Calculated properties

orthorhombic intermetallic LiPt4Au2Cd (space group No. 47), -1.2% biaxial strain in the (001) plane; DFT-LDA; largest Pt–ligand distance in the first coordination shell: 2.862 Å; ε_⊥ (normal to the (001) plane): 1.714 %
orthorhombic PtSi (space group Pnma), +1% uniaxial strain along [001]; GGA-PBEsol; largest Pt–ligand distance in the first coordination shell: 2.917 Å; mean transverse strain ε_trans: -0.347 %
monoclinic Pt3Se4Te2 (space group No. 12), at 1.5 GPa; GGA-PBE; largest Pt–ligand distance in the first coordination shell: 2.672 Å; volumetric strain: -4.864 %
orthorhombic ordered PtGe0.5Si0.5 (space group No. 26), +3% biaxial strain in the (001) plane; r²SCAN; largest Pt–ligand distance in the first coordination shell: 3.068 Å; ε_⊥ (normal to the (001) plane): -2.799 %
triclinic intermetallic Co2CuPtAl4 (space group No. 1); r²SCAN; largest Pt–ligand distance in the first coordination shell: 2.988 Å
orthorhombic intermetallic PtNi2 (space group No. 71), -3% uniaxial strain along [100]; GGA-PBEsol; largest Pt–ligand distance in the first coordination shell: 2.579 Å; mean transverse strain ε_trans: 0.931 %
orthorhombic intermetallic Fe2PtNi9 (space group No. 65), +1.6% uniaxial strain along [100]; GGA-PBEsol; largest Pt–ligand distance in the first coordination shell: 2.554 Å; mean transverse strain ε_trans: -0.484 %
orthorhombic intermetallic Fe2Co3Pt (space group No. 65); GGA-PBEsol; largest Pt–ligand distance in the first coordination shell: 2.855 Å